{"compound": "silicon vacancy close to the Si(001)/Si4O5N2 interface", "system": "7.7 Å into the Si from interface 1, at a site bonded to 4 Si", "method": "DFT-HSE06", "remark": "one site in one model; one charge is only metastable; a nearby site is lower; a lower state of another sort isn't counted; this method missed its lab check", "vertical charge transition level above the Si VBM (charge +2 → +1) [eV]": -0.01, "E_relax after vertical transition (+2 → +1) [eV]": 0.17, "vertical charge transition level above the Si VBM (charge +1 → +2) [eV]": -0.36, "E_relax after vertical transition (+1 → +2) [eV]": 0.18, "ΔQ (+2/+1) [amu^½ Å]": 2.0}